Calculated properties

When Sc7ZrV7O29(CO3) (space group Cm) is calculated with HSE, the average volume per atom is 11.6 A^3/atom.

We ran r²SCAN on Hf2ReIr (space group P4/mmm) and found that its average volume per atom is 17.3 A^3/atom.

We ran r²SCAN+rVV10 on Mg2SnP2 (space group P-3m1) and found that its average volume per atom is 21.7 A^3/atom.

We ran r²SCAN+rVV10 on Mg4PoSe3 (space group P-6m2) and found that its average volume per atom is 22.3 A^3/atom.

When Ta4CN3H3 (space group P-6m2) is calculated with r²SCAN, the average volume per atom is 8.7 A^3/atom.

When AcO (space group P3m1) is calculated with r²SCAN+rVV10, the average volume per atom is 22.9 A^3/atom.

We ran r²SCAN on Sr3Ru8O18 (space group C2/m) and found that its average volume per atom is 13.7 A^3/atom.

We ran r²SCAN on TiWC2 (space group P63/mmc) and found that its average volume per atom is 10.5 A^3/atom.

When LaPdGa (space group Pnma) is calculated with r²SCAN, the average volume per atom is 21.7 A^3/atom.

When Fe13Si3 (space group Pm-3m) is calculated with r²SCAN, the average volume per atom is 11.3 A^3/atom.

When Zr3Os3SiP2 (space group P-62m) is calculated with GGA-PBEsol, the average volume per atom is 15.2 A^3/atom.

We ran r²SCAN on La2Tl5Sn3 (space group Cmmm) and found that its average volume per atom is 28.8 A^3/atom.

We ran rev-vdW-DF2 on LaYS4 (space group P2_1) and found that its average volume per atom is 21.3 A^3/atom.

When HfIBr2 (space group Pmmn) is calculated with r²SCAN+rVV10, the average volume per atom is 33.2 A^3/atom.

We ran r²SCAN on Cu5CoAs2Se4 (space group P-6m2) and found that its average volume per atom is 19.9 A^3/atom.

We ran r²SCAN on Ni24OsSi7 (space group Pm-3m) and found that its average volume per atom is 10.6 A^3/atom.